DFT results

At the PBEsol level, the (10-10) facet of hexagonal LuCo<sub>3</sub>Be<sub>2</sub> (space group P6/mmm) shows a surface energy σ of 2.51 J m⁻². At the r2SCAN level, the (14-50) surface of KOsF6 (space group R-3) shows a surface energy σ of 0.15 J m⁻². According to r2SCAN, the (001) facet of orthorhombic lanthanum gallium oxide has a surface energy σ of 1.35 J m⁻². According to r2SCAN, the (221) surface of B2 HfCo (space group Pm-3m) has a surface energy σ of 2.49 J m⁻². At the r²SCAN+rVV10 level, the (101) facet of tetragonal Cu<sub>2</sub>InBSe<sub>4</sub> (space group I-4) shows a surface energy σ of 0.47 J m⁻². According to r2SCAN, the (101) surface of L10 FePt (space group P4/mmm) has a surface energy σ of 1.85 J m⁻². At the r2SCAN level, the (110) facet of orthorhombic Ti<sub>3</sub>WN<sub>6</sub> (space group Cmc2<sub>1</sub>) shows a surface energy σ of 0.71 J m⁻². According to r2SCAN, the (011) facet of orthorhombic Sc<sub>5</sub>In<sub>2</sub>O<sub>2</sub> (space group Imma) has a surface energy σ of 1.01 J m⁻². At the r2SCAN level, the (10-12) surface of MnFeAl (space group P63/mmc) shows a surface energy σ of 1.85 J m⁻². At the r²SCAN+rVV10 level, the (121) facet of orthorhombic LiAsF<sub>6</sub>·H<sub>2</sub>O (space group Imma) shows a surface energy σ of 0.29 J m⁻². According to r2SCAN, the (110) facet of orthorhombic Ba<sub>2</sub>In<sub>2</sub>Se<sub>5</sub> (space group Pbca) has a surface energy σ of 0.47 J m⁻². According to r²SCAN+U, the (100) facet of clinopyroxene NaCrGe<sub>2</sub>O<sub>6</sub> has a surface energy σ of 1.14 J m⁻².